DFT results

Crystal & Symmetry & System & Method & Remark & Gallium-69 contact hyperfine constant [MHz] & Dipolar hyperfine coupling T(⁶⁹Ga) (A∥ = A$_{iso}$ + 2T) [MHz] \\
\hline
beta-Ga$_2$O$_3$ & - & defect pair of a Ga vacancy defect and an O vacancy defect, charge 0, spin 1/2, on the Ga site with 4 O at a mean 1.84 Å and the O site with 3 Ga at a mean 1.91 Å, about Cs symmetry, nucleus: Ga with 6 O at 1.96 to 2.03 Å, part of the defect, 3.67 Å from the atom with the most spin & HSE06 & the isotropic part lacks core polarization & -2.14 & 0.39 \\
monoclinic InGaZnO$_4$ & #10 & O interstitial, Ga and Zn ordered in rows, charge -1, spin 1/2, about Cs symmetry, nucleus: Ga with 5 O at 1.90 to 1.94 Å, 1.92 Å from the atom with the most spin & PBEsol on HSE06 geometries & this charge is never the stable one; the state is in doubt; the isotropic part lacks core polarization & -46.0 & 1.61 \\
GaN & - & defect pair of Fe at the Ga position and a N vacancy defect, charge +2, spin 2, about Cs symmetry, nucleus: Ga with 4 N at 1.92 to 1.95 Å, 3.24 Å from the atom with the most spin & r2SCAN on HSE06 geometries & the isotropic part lacks core polarization; in a test radical the isotropic part was over 25% off the all-electron value & 16.2 & 1.48 \\
Si & - & defect pair of substitutional Ga and a Fe interstitial, charge 0, spin 3/2, about C3v symmetry, nucleus: Ga with 4 Si at 2.33 to 2.44 Å and 1 Fe at 2.49 Å, part of the defect, 2.49 Å from the atom with the most spin & r2SCAN on HSE06 geometries & the isotropic part lacks core polarization; in a test radical the isotropic part was over 25% off the all-electron value & -11.6 & -4.35 \\